Computed values

Calculations on a 5-atom Mn cluster on TiN(111), with a full layer of NH in the places of the next N (lowest heaped or upright form) with r²SCAN+rVV10 (remark: an idealized termination) yield a shortest Mn-Mn distance within the cluster of 2.83 Å, a shortest distance to a surface N atom of 2.07 Å, a net Bader charge on the cluster of 3.21 e, a net Hirshfeld spin moment on the cluster of 5.6 μB and an adhesion energy against the free cluster frozen in this shape (positive if bound) of 6.98 eV.
With r²SCAN+rVV10, we obtain for a 2-atom Mn cluster on monolayer WS2 (lowest flat-lying form) (remark: its magnetic state differs between methods) a shortest Mn-Mn distance within the cluster of 2.67 Å, a shortest distance to a surface S atom of 2.50 Å, a net Bader charge on the cluster of 1.00 e, a net Hirshfeld spin moment on the cluster of 9.5 μB and an adhesion energy against the free cluster frozen in this shape (positive if bound) of 1.54 eV.
Calculations on manganese cluster (n = 6) on a bare monoclinic-phase HfO2(-111) substrate (lowest flat-lying form) with r²SCAN+rVV10 (remark: the flat form isn't level) yield a shortest Mn-Mn distance within the cluster of 2.42 Å, a shortest distance to a surface O atom of 1.97 Å, a net Bader charge on the cluster of 1.29 e, a net Hirshfeld spin moment on the cluster of 3.2 μB and an adhesion energy against the free cluster frozen in this shape (positive if bound) of 7.69 eV.